| formula | space group | case | functional | remark | result |
|---|---|---|---|---|---|
| an O vacancy with added N near the interface of amorphous SiO2 on amorphous InGaZnO4 | - | 1.6 Å into the amorphous SiO2 from interface 1 | HSE06 | one site in one model; this method missed its lab check | +1/0 trap level above the valence band edge of amorphous InGaZnO4 0.97 eV; 0/-1 trap level above the valence band edge of amorphous InGaZnO4 1.91 eV |
| zircon-type ZrSiO4 | - | H(i), charge -1, atom: O with 1 Si at 1.71 Å and 2 Zr at 2.14 to 2.26 Å, 3.3 Å from the defect | PBEsol ΔSCF on r2SCAN geometries | such values missed their lab check | O 1s XPS chemical shift relative to the defect-free host -0.86 eV |
| substitutional N at the O site in amorphous InGaZnO4 quenched at 3 K/ps | - | Ga–O bond distances of 1.89, 1.89 and 1.92 Å at this oxygen site before the defect is introduced | DD-PBE0 | a learned potential made the glass; not checked against measurements, and a related check on crystals missed; one site in one model | reaction energy for filling the oxygen vacancy with ½N2 (charge state 0 → -1, Fermi level at the CBM, negative if favorable) -0.53 eV; reaction energy for filling the oxygen vacancy with ½N2 (charge state +2 → -1, Fermi level at the CBM, negative if favorable) 0.27 eV |
| Ti(CH3C(CH2)CH3)(CH3)Cl2 adsorbed on Al-terminated γ-TiAl(110) | - | - | rev-vdW-DF2 | this method missed its lab check; some starts fell apart, so it may be short-lived | ΔE_form (ref. Ti(s), CH4(g), HCl(g), H2(g)) -0.71 eV |
| adsorbed NH on the Co/Si-terminated (110) surface of CoSi2 | - | surface cell area 1.21 nm² | r2SCAN+rVV10//rev-vdW-DF2 | not checked against measurements; may be too high, as it was run without spin | E_f per adsorbate at 0.8 nm⁻² (average, referenced to NH3(g) and H2(g)) -0.73 eV; E_f per adsorbate at 2.5 nm⁻² (average, referenced to NH3(g) and H2(g)) -0.76 eV; E_f per adsorbate at 4.9 nm⁻² (average, referenced to NH3(g) and H2(g)) -0.71 eV |
| amorphous oxide of In and Ga in the atomic ratio 1:1 | - | O atom (of a hydroxyl; neighbours Ga at 1.88 Å (which has 4 O), Ga at 2.12 Å (5 O), In at 2.39 Å (6 O); H at 0.999 Å; 1.0 Å from the defect) at interstitial H (charge +1; as a hydroxyl; nearest metals Ga at 2.3 Å, Ga at 2.3 Å, Ga at 2.5 Å, Ga at 2.9 Å and In at 3.2 Å), spectral broadening 1 eV, measured ZnO peak used as the energy calibration standard | LAK with a full core hole on r2SCAN geometries | such values missed their lab check; a learned potential made the glass | oxygen K-edge XAS onset (0.25 Mb cross-section threshold) 533.91 eV; O K-edge absorption centroid position in the 528–548 eV window 539.81 eV; oxygen K-edge absorption peak energy (1st of 3 peaks) 535.5 eV; O K-edge absorption peak energy (2nd of 3 peaks) 538.0 eV; O K-edge absorption peak energy (3rd of 3 peaks) 540.1 eV |
| CH2C* → CH2* + C* step on silicon-terminated C54-TiSi2(111) | - | - | harmonic transition-state theory on r2SCAN+rVV10//rev-vdW-DF2 | the same calculation in rev-vdW-DF2 missed its lab check on barriers; the surface itself rearranges | lg(k_rev/s⁻¹) at 300 °C, site-normalised, unit coverages 2.3 |
| copper | Fm-3m | substitutional Re solute on the Cu site at a coherent (111) twin boundary | PBEsol on r2SCAN geometries | not checked against measurements | ΔE_seg (site adjacent to the fault plane, nearest position, negative = segregation favored) 0.061 eV; segregation energy at the lowest-energy site near the fault (negative = bound) -0.018 eV |
| gaseous Ni(acac)⁺ | - | triplet, cation of: (acetylacetonato)nickel | ωB97M-V//ωB97X-D3(BJ) | the singlet is spin-contaminated, so the true gap may differ much | E(singlet) − E(triplet) 0.17 eV |
| amorphous Ta2O5 surface with an OH density of 4.7 nm⁻² | - | reaction Ru(tmm)(CO)3 → Ru(tmm)(CO)2* + CO (Ru(tmm)(CO)3 = tricarbonyl(trimethylenemethane)ruthenium) at a full inhibitor layer of aniline (bound by aniline + OH* → C6H6N* + H2O; 3.9 per nm²), cell footprint 1.27 nm², gas pressure set to 10 Pa | transition-state theory on optB88-vdW//r2SCAN+rVV10 | not checked against measurements; from a constrained structure, not a true saddle; one patch of a glass that a learned potential made; the slab has a lower form; with estimated vibrations | log k (base 10, k in s⁻¹) for the surface reaction from the adsorbed state at 250 °C -27.4 |
| aqueous cleavage of the Si-Ge bond of Si(OSiH3)2(GeH3)-GeH3 (a cluster model of SiGe under its native oxide) by F⁻ | - | microsolvated by 3 extra waters, 1 mol/L etchant, associative route, not the most favorable path found | PBE0-D3(BJ)/SMD//B3LYP-D4 | this method missed its lab check; ωB97M-V's barriers for Ge and SiGe are far above those from measured etch rates | Δ‡G at 25 °C (greatest increase from the reactants or any preceding local minimum) 59.9 kJ mol⁻¹ |
| otherwise H-covered Si(001) with a (2×1) reconstruction | - | reaction NH3(g) → NH2* + H* (dissociative adsorption) at the two atoms of one dimer (bare Si and bare Si), 2.36 nm² surface cell | transition-state theory on HSE06-D3(BJ)//r2SCAN+rVV10 with a ωB97M-V cluster correction | r2SCAN+rVV10 missed its lab check on barriers | log10 of the reaction rate per free site in s⁻¹ from the gas at 1 Torr and 800 °C 4.6; log10 of the reaction rate per free site in s⁻¹ from the gas at 1 Torr and 1000 °C 4.3; log10 of the rate constant in s⁻¹ from the adsorbed state at 400 °C 6.3; log10 of the rate constant in s⁻¹ from the adsorbed state at 600 °C 7.8; log10 of the rate constant in s⁻¹ from the adsorbed state at 800 °C 8.8; log10 of the rate constant in s⁻¹ from the adsorbed state at 1000 °C 9.4 |
| Y2Rh3Ge | R-3m | - | RPBE | not checked against measurements | resistivity–mean free path product for transport along a, constant-λ approximation 20.9 ×10⁻¹⁶ Ω m²; ρ₀λ product along c (constant mean free path approximation) 8.22 ×10⁻¹⁶ Ω m²; direction-averaged ρ₀λ product (constant mean free path approximation) 13.8 ×10⁻¹⁶ Ω m² |
| non-crystalline In–Ga–Zn oxide with [In]:[Ga]:[Zn] = 1:1:2 | - | O atom (bonded to 1 In, 1 Ga and 1 Zn; 2.66 Å from the defect) at an O vacancy (charge 0; the missing O was bonded to 2 Ga and 1 Zn; nearest metals Ga at 1.5 Å, Ga at 1.8 Å, Ga at 3.2 Å, Zn at 3.3 Å and Zn at 3.4 Å) | LAK on r2SCAN geometries | such values missed their lab check; a learned potential made the glass; includes a lasting rearrangement of the glass | ¹⁷O quadrupole coupling constant (C_Q) -4.64 MHz |
| Mn solute atom at the [1-10]-axis Σ3 symmetric tilt CSL boundary on the (111) plane of bcc Mo | - | one segregated atom for every 0.69 nm² of boundary | r²SCAN | only its sign was checked against measurements | solute-induced change in the work of separation per solute atom in the Rice-Wang model, lowest-energy site on either fracture surface (negative = embrittling) -0.27 eV; change in ideal work of separation per area, solute in its most stable free-surface site on either side -0.06 J/m² |
| tetragonal tungsten disilicide | - | (101) single crystal, in-plane transport perpendicular to [010], fully diffuse surface scattering (p = 0) | r2SCAN + a Boltzmann size-effect model | not checked against measurements; its bulk resistivity comes from a calculation that missed its lab check | thin-film resistivity at 295 K and 5 nm thickness 57.8 uOhm cm; thin-film resistivity at 295 K and 10 nm thickness 35.2 uOhm cm; thin-film resistivity at 295 K and 20 nm thickness 22.6 uOhm cm |